Calculated properties

Crystal	Space group	System	experiment	Method	Remark	Result
HfZrSi2	Pmn21	neutral Si vacancy (next to 4 Hf, 2 Si and 3 Zr), 32-atom cell, from the pure elements	-	PET-MAD-S 1.6 (machine-learned potential)	-	energy of formation 2.4 eV
MgZn5O6	P3m1	neutral interstitial Li atom, 36-atom host supercell, chemical potentials taken from the elemental phases	-	GGA-PBEsol	doubtful: it includes the strain energy of another functional's geometry	energy of formation -0.3 eV
GeSi4	Cm	neutral Si interstitial, 30-atom supercell, Si-rich conditions	-	BLYP	doubtful: it includes the strain energy of another functional's geometry	energy of formation 4.8 eV
KNbO3	Amm2	-	-	LDA	-	calculated widest band gap in the vicinity of the Fermi level 2.104 eV; calculated occupied-unoccupied gap 2.104 eV
WMoReS6	Cm	sheet, 1 layer	-	rev-vdW-DF2	-	cleavage energy 0.4 J m-2
MoSi2-type Cr2Al	-	(100) face, 7.3-Å-thick slab	-	LDA	doubtful	calculated energy band gap 0.0 eV
In3NAsSb	P3m1	Si atom occupying an As lattice site, 1 of 4 replaced	-	LDA	doubtful	DOS near EF (about ±0.4 eV) 0.254 states/eV per atom
MoS2	-	sheet, under -2.4% of biaxial strain in its plane	-	RPBE	-	calculated widest band gap in the vicinity of the Fermi level 1.899 eV; calculated occupied-unoccupied gap 1.899 eV
HfNb2Zr3C3N3	P31m	(10-10) face, 14.3-Å-thick slab	-	r²SCAN	-	DOS near EF (about ±0.2 eV) 0.350 states/eV per atom
Ti3InO6	R3	-	-	GGA-PBE	-	DOS near EF (about ±0.4 eV) 0.564 states/eV per atom; spin polarization near EF 65.68 %; mixing enthalpy with respect to R-3c In2O3 and R-3c Ti2O3 91.49 meV atom⁻¹
Ba3Hf2SnO9	P-3m1	-	-	mBJ	-	calculated widest band gap in the vicinity of the Fermi level 5.620 eV; calculated occupied-unoccupied gap 5.620 eV
rock salt titanium(III) nitride	-	-	formation enthalpy = -338 kJ/mol (rock-salt (B1), 293 K)	GGA-PBE	doubtful: it includes the strain energy of another functional's geometry	formation energy -1.7 eV per atom
Pt3TeSSe4	Cm	neutral Pt vacancy (next to 1 S, 3 Se and 2 Te), 27-atom supercell	-	r²SCAN+D3(BJ)	doubtful: the cell, or its vacuum, may be too small for this result	average outward relaxation of the first-neighbor shell around the defect 0.084 angstrom; largest host-atom relaxation distance 0.387 angstrom
antifluorite dirubidium selenide	-	(111) face, 9.2-Å-thick slab	-	r²SCAN+rVV10	-	EA 1.1 eV
delta′-niobium(III) nitride	-	Cl atom occupying a N lattice site, 1 of 18 replaced	-	SevenNet-l3i5 (machine-learned potential)	-	substitution energy E_sub 2.5 eV
GaAlNAs	P3m1	(11-20) face, 7.2-Å-thick slab	-	GGA-PBEsol	-	valence band maximum below the vacuum level 5.1 eV
IrO2 (iridium(IV) oxide)	P4_2/mnm	(100) face, 11.4-Å-thick slab	-	GGA-PBE	-	surface formation energy 1.9 J m-2
GeSb2Te4 (GST-124)	R-3m	-	-	GGA-PBEsol	doubtful	DOS near EF (about ±0.2 eV) 0.322 states/eV per atom
Hf2Si (dihafnium silicide)	I4/mcm	neutral interstitial H atom, 24-atom supercell	-	LDA	-	DOS near EF (about ±0.4 eV) 0.404 states/eV per atom
anatase titanium(IV) oxide	I4_1/amd	(100) face, 7.6-Å-thick slab	TiO2 (anatase, I41/amd): ionisation energy = 7.3 eV (valence band maximum relative to vacuum)	optB88-vdW	-	valence band maximum below the vacuum level 7.5 eV
Al4SiO8	C2/m	(001) face, 14.8-Å-thick slab	-	LDA	doubtful: it includes the strain energy of another functional's geometry	surface formation energy 2.4 J m-2
Ga4P3N	P-43m	-	-	GGA-PBE	-	atomic volume 18 Å³ per atom
InAlAs2	P-3m1	(10-10) face, 13.3-Å-thick slab	-	PBEsol+D3(BJ)	-	DOS near EF (about ±0.2 eV) 0.424 states/eV per atom
SnGe2SiO8	Imm2	Al atom occupying a Ge lattice site (site 1 of 2), 1 of 6 replaced	-	GGA-PBEsol	-	substitution energy E_sub -2.0 eV
TaNb2C3	P-3m1	-	-	GGA-PBEsol	-	cell parameter a 3.143 angstrom; unit cell dimension c 7.707 angstrom; mass per unit volume 10.14 g/cm³; ⟨dNN⟩ 2.218 angstrom; shortest interatomic contact 2.216 angstrom
As2Se3 (diarsenic triselenide)	-	ultrathin sheet	-	GGA-PBEsol	-	cell parameter a 4.126 angstrom; lattice parameter b 12.01 angstrom; thickness t measured between outermost atomic centres 2.942 angstrom
RuPt	P-6m2	neutral Pt vacancy, 36-atom supercell	-	LDA	-	DOS near EF (about ±0.4 eV) 1.396 states/eV per atom
MnVO4	Cmmm	(100) face, 9.4-Å-thick slab	-	GGA-PBEsol	-	electron work function 6.3 eV
CrB-type nickel monoboride	-	-	formation enthalpy = -46.4 kJ/mol (orthorhombic, 298 K)	GGA-PBE	doubtful: it includes the strain energy of another functional's geometry	formation energy -0.2 eV per atom
MgSnO3	R32	-	-	MACE-MPA-0 (machine-learned potential)	-	atomic volume 12 Å³ per atom
CaMgO2 (calcium magnesium dioxide)	P4/mmm	-	-	MACE-MPA-0 (machine-learned potential)	-	atomic volume 12 Å³ per atom
CsKCl2	P4/mmm	-	-	LDA	doubtful: the cell and its end members may not have kept one structure	mixing enthalpy with respect to Pm-3m CsCl and Pm-3m KCl 40.78 meV atom⁻¹